Computed values

rev-vdW-DF2 predicts that the reaction MoO2Br2* → MoO2Br* + Br* on Mo(110) precovered with 3.6 C2H5 per nm² (1.12 nm² cell) (remark: the saddle has no imaginary mode on a rigid slab; the layer rearranges into a higher form than its reference, and a lower one may exist) has a breaking Mo-Br bond distance at the TS of 3.94 Å and a q_ads(TS), net Bader charge of -2.22 e.